## m-zirconia, vacancy–Ti complex (Vac_O–Ti_Zr), charge 0, spin 1, on the O site with 3 Zr at a mean 2.09 Å, about C1 symmetry, nucleus: Ti with 6 O at 2.04 to 2.28 Å, part of the defect and with the most spin
DD-PBE0 on HSE06 geometries results
remark: transition-metal guests' couplings missed their lab check; much of the isotropic part may be the PAW potential's error; the orbital term is left out, and may be large
A_iso(⁴⁷Ti): 13.1 MHz

## the reactant complex of the gas-phase insertion SiH2I2 + SiHCl → SiH2ISiHClI, singlet
PW6B95-D3(BJ)//ωB97X-D3(BJ) results
remark: not checked against measurements
enthalpy at 298 K with respect to the infinitely separated reactants: -42.2 kJ mol⁻¹

## reaction 1/2 [ScI3]2(g) + 5/2 SiH3N(CH3)2(g) → ScSi(s) + 5/2 CH3NCH2(g) + 3/2 SiI2(g) + 5 H2(g)
ωB97M(2) with measured sublimation enthalpies and rev-vdW-DF2's formation energy of the solid results
remark: the same calculation in ωB97M-V missed its lab check
ΔH_rxn(298 K): 6.80 eV

## Au self-adatom at a close-packed step on Au(100)
transition-state theory on r2SCAN+rVV10 results
remark: this method missed its lab check on barriers
rate constant k(25 °C) per path for hops along the step's lower edge: 87000 s⁻¹
rate constant k(100 °C) per path for hops along the step's lower edge: 2.7e+06 s⁻¹
rate constant k(250 °C) per path for hops along the step's lower edge: 1.4e+08 s⁻¹
rate constant k(400 °C) per path for hops along the step's lower edge: 1.3e+09 s⁻¹